Computed values

Calculations on YCu2Si (space group P3m1) with DFT-r2SCAN yield a ρ of 6.02 g/cm^3, an energy relative to competing phases of 23 meV per atom, a cohesive energy of 4.67 eV/atom and a density of states at the Fermi level of 0.38 per eV per atom. Calculations on tetragonal SrMn2Co2GaAl2As (space group P4mm) with DFT-r2SCAN yield a ρ of 5.79 g/cm^3, a cohesive energy of 3.83 eV/atom and a density of states at the Fermi level of 0.30 per eV per atom.